First-principles data

Sr$_{2}$Cd$_{4}$AlInSi$_{2}$ (space group C2, #5), at 1.5 GPa; HISS; average volume per atom: 23.2 Å³ per atom
Mg$_{2}$ScPd (space group F$\bar{4}$3m, #216); PBEsol; lowest Γ-point phonon frequency excluding acoustic modes (imaginary reported as negative): 104.2 cm-1; electron-phonon coupling parameter: 0.384; electron mean free path λ (300 K): 4.451 nm